Calculated properties

rev-vdW-DF2 gives the band of the bend of OH bonded to Ru and Si (mixed with the bend of OH bonded to Si; one mode per cell) at the reacting site before the step O-H* + O-Ru(EtCp)* → (O)2Ru* + EtCpH (earlier: Ru(EtCp)(dmpd) binds at O-H and loses dmpd as Hdmpd; dmpd = 2,4-dimethylpentadienyl) on amorphous SiO2 with 4.1 OH per nm² (1.5 nm² cell) (remark: such values missed their lab check in r2SCAN+rVV10; one small patch, and a learned potential made the glass) a wave number (harmonic) of 1080 1/cm.